r²SCAN run on Sr3AlZrTaO9 (P3m1) finished: total magnetic moment per atom = 0.0 μB/atom